First-principles data

r²SCAN+rVV10 run on a shorted capacitor of wurtzite AlN (0001) between WSi2(110) electrodes, 8 cation planes thick, tetragonal WSi2 strained to fit the film, abrupt single-domain model, polarized from bottom to top, with one N moved from the film's outermost layer into the electrode at the top interface, one per 75 Å², neutral cell, planes counted from the interface that the polarization points away from (remark: not checked against measurements; an electrode reconstructed) finished: defect-induced band shift in cation layer 7 with respect to the Fermi level = -0.09 eV, defect-induced band shift in cation layer 8 with respect to the Fermi level = -0.20 eV